Computed values

r²SCAN+rVV10 shifted to the HSE06 gap predicts that RbMgPdCl$_{6}$ (C2, #5) has a n(589 nm) at 26° from the a axis of 1.87, a refractive index n for 589 nm light polarised at 28° to the c axis of 1.90 and a refractive index n along [010] at λ = 589 nm of 1.94.
r²SCAN shifted to the HSE06 gap predicts that CoGeSe (P2$_{1}$, #4) has a refractive index along c* at a wavelength of 589 nm of 4.65, an index of refraction along a at a wavelength of 589 nm of 4.94 and a refractive index n along [010] at λ = 589 nm of 4.99.
r²SCAN+rVV10 shifted to the HSE06 gap predicts that C$_{14}$H$_{12}$Cl$_{2}$CuN$_{4}$S$_{2}$ (P2$_{1}$, #4) has a n(589 nm) at 52° from the a axis of 1.92, a refractive index n along [010] at λ = 589 nm of 1.95 and a refractive index n for 589 nm light polarised at 34° to the c axis of 2.00.
r²SCAN+U shifted to the HSE06 gap gives SrAgNiF$_{6}$ (P2$_{1}$/c, #14) a refractive index n for 589 nm light polarised at 38° to the c axis of 2.00, a refractive index n along [010] at λ = 589 nm of 2.12 and a n(589 nm) at 42° from the a axis of 2.81.
r²SCAN+rVV10 shifted to the HSE06 gap predicts that Fr$_{2}$HF (I4$_{1}$/amd, #141) has a n$_{⊥c}$ (λ = 589 nm) of 1.78 and a real part of the refractive index for E ∥ c at 589 nm of 1.74.
r²SCAN shifted to the HSE06 gap gives LiSrP (P6$_{3}$/mmc, #194) a n$_{⊥c}$ (λ = 589 nm) of 2.86 and a real part of the refractive index for E ∥ c at 589 nm of 3.36.
r²SCAN shifted to the HSE06 gap predicts that SrCdAsF (P4/nmm) has a n$_{⊥c}$ (λ = 589 nm) of 3.31 and a real part of the refractive index for E ∥ c at 589 nm of 2.96.
r²SCAN+rVV10 shifted to the HSE06 gap gives C14H8Cu2N6O (C2/c) a refractive index n for 589 nm light polarised at 3° to the c axis of 1.84, a n(589 nm) nearly ⊥ bc of 2.16 and a refractive index n along [010] at λ = 589 nm of 2.17.
r²SCAN+rVV10 shifted to the HSE06 gap gives Pb$_{2}$GeS$_{4}$ (P2$_{1}$/c, #14) a refractive index n along [010] at λ = 589 nm of 2.88, a n(589 nm) at 6° from the a axis of 2.93 and a refractive index at 589 nm nearly normal to the ab plane of 3.08.
r²SCAN+rVV10 shifted to the HSE06 gap predicts that ordered Rb$_{1.5}$K$_{0.5}$LiBi (P3m1, #156) has a n$_{⊥c}$ (λ = 589 nm) of 3.04 and a real part of the refractive index for E ∥ c at 589 nm of 3.40.
r²SCAN+U shifted to the HSE06 gap gives Ba$_{2}$FeWO$_{6}$ (R$\bar{3}$m, #166) a n$_{⊥c}$ (λ = 589 nm) of 2.31 and a real part of the refractive index for E ∥ c at 589 nm of 2.52.
r²SCAN+rVV10 shifted to the HSE06 gap gives K2Te3 (Pnma) an index of refraction along a at a wavelength of 589 nm of 5.80, a refractive index n along [010] at λ = 589 nm of 2.07 and a real part of the refractive index for E ∥ c at 589 nm of 3.93.
r²SCAN+U+rVV10 shifted to the HSE06 gap gives MoCl$_{3}$ (molybdenum trichloride) (P$\bar{3}$1c, #163) a n$_{⊥c}$ (λ = 589 nm) of 2.16 and a real part of the refractive index for E ∥ c at 589 nm of 2.07.
r²SCAN shifted to the HSE06 gap predicts that Bi$_{4}$O$_{3}$(BO$_{3}$)$_{2}$ (P2$_{1}$/c, #14) has a refractive index n along [010] at λ = 589 nm of 2.25, a refractive index n for 589 nm light polarised at 43° to the c axis of 2.27 and a n(589 nm) at 44° from the a axis of 2.29.
r²SCAN shifted to the HSE06 gap gives SrHClF$_{2}$ (P2$_{1}$/m, #11) a refractive index n along [010] at λ = 589 nm of 1.59, a refractive index at 589 nm nearly normal to the ab plane of 1.61 and a n(589 nm) at 4° from the a axis of 1.65.
r²SCAN shifted to the HSE06 gap with spin–orbit coupling gives BiSc3S6 (P21/m) a n(589 nm) at 50° from the a axis of 3.37, a refractive index n along [010] at λ = 589 nm of 3.51 and a refractive index n for 589 nm light polarised at 30° to the c axis of 3.52.
r²SCAN shifted to the HSE06 gap predicts that SrY2Si3O10 (P21/m) has a refractive index n along [010] at λ = 589 nm of 1.70, a n(589 nm) at 50° from the a axis of 1.72 and a refractive index n for 589 nm light polarised at 34° to the c axis of 1.72.
r²SCAN+rVV10 shifted to the HSE06 gap predicts that Tl2ZrSe3 (P21/m) has a refractive index n for 589 nm light polarised at 3° to the c axis of 3.52, a refractive index n along [010] at λ = 589 nm of 3.98 and a n(589 nm) nearly ⊥ bc of 4.03.
r²SCAN+U shifted to the HSE06 gap predicts that Co$_{3}$Fe$_{4}$(PO$_{4}$)$_{6}$ (P$\bar{1}$, #2) has a n(589 nm) at 47° from the a axis of 1.89, a RI at 589 nm (vibration direction 15° from b) of 1.93 and a refractive index n for 589 nm light polarised at 22° to the c axis of 1.95.
r²SCAN+rVV10 shifted to the HSE06 gap gives C$_{18}$H$_{14}$ClN$_{3}$ (P$\bar{1}$, #2) a RI at 589 nm (vibration direction 41° from b) of 1.65, a refractive index n for 589 nm light polarised at 27° to the c axis of 1.94 and a RI at 589 nm (vibration direction 51° from b) of 2.26.
r²SCAN shifted to the HSE06 gap gives Ac6TcO12 (R-3) a n$_{⊥c}$ (λ = 589 nm) of 2.21 and a real part of the refractive index for E ∥ c at 589 nm of 2.14.
r²SCAN shifted to the HSE06 gap predicts that LiNdP$_{4}$O$_{12}$ (lithium neodymium tetraphosphate) (C2/c, #15) has a refractive index n along [010] at λ = 589 nm of 1.61, a n(589 nm) nearly ⊥ bc of 1.61 and a refractive index n for 589 nm light polarised at 3° to the c axis of 1.63. As measured, LiNdP4O12 (C2/c) has a refractive index of 1.58 (single crystal).
r²SCAN+U shifted to the HSE06 gap gives SrMoF$_{6}$ (C2/m, #12) a n(589 nm) at 48° from the a axis of 1.43, a refractive index n for 589 nm light polarised at 35° to the c axis of 1.46 and a RI at 589 nm (vibration direction 33° from b) of 1.46.
r²SCAN shifted to the HSE06 gap gives KEuP3O9 (P-6c2) a n$_{⊥c}$ (λ = 589 nm) of 1.53 and a real part of the refractive index for E ∥ c at 589 nm of 1.57.
r²SCAN+rVV10 shifted to the HSE06 gap predicts that Mg(BC$_{4}$N$_{4}$)$_{2}$·2H$_{2}$O (I$\bar{4}$2d, #122) has a n$_{⊥c}$ (λ = 589 nm) of 1.58 and a real part of the refractive index for E ∥ c at 589 nm of 1.57.
r²SCAN shifted to the HSE06 gap predicts that TlIn5S7 (P21/m) has a refractive index n along [010] at λ = 589 nm of 3.01, a refractive index n for 589 nm light polarised at 43° to the c axis of 3.03 and a n(589 nm) at 30° from the a axis of 3.11.
r²SCAN shifted to the HSE06 gap gives CaPbBi$_{2}$O$_{6}$ (R3, #146) a n$_{⊥c}$ (λ = 589 nm) of 2.41 and a real part of the refractive index for E ∥ c at 589 nm of 2.32.
r²SCAN+rVV10 shifted to the HSE06 gap predicts that C$_{8}$H$_{20}$ClLiO$_{8}$ (C2/c, #15) has a refractive index n for 589 nm light polarised at 36° to the c axis of 1.53, a refractive index n along [010] at λ = 589 nm of 1.55 and a n(589 nm) at 51° from the a axis of 1.55.
r²SCAN+rVV10 shifted to the HSE06 gap gives ordered Mg$_{0.75}$Zn$_{0.25}$Br$_{2}$ (R$\bar{3}$m, #166) a n$_{⊥c}$ (λ = 589 nm) of 1.92 and a real part of the refractive index for E ∥ c at 589 nm of 1.89.
r²SCAN+rVV10 shifted to the HSE06 gap gives Cd$_{2}$SbCl (I$\bar{4}$2d, #122) a n$_{⊥c}$ (λ = 589 nm) of 2.89 and a real part of the refractive index for E ∥ c at 589 nm of 3.28.
r²SCAN shifted to the HSE06 gap gives TlFeTiS$_{3}$ (P$\bar{1}$, #2) a refractive index n for 589 nm light polarised at 24° to the c axis of 3.08, a RI at 589 nm (vibration direction 13° from b) of 3.25 and a n(589 nm) at 17° from the a axis of 3.46.
r²SCAN+rVV10 shifted to the HSE06 gap predicts that PdSeO3 (P21/m) has a refractive index n for 589 nm light polarised at 15° to the c axis of 2.09, a n(589 nm) at 22° from the a axis of 2.19 and a refractive index n along [010] at λ = 589 nm of 2.35.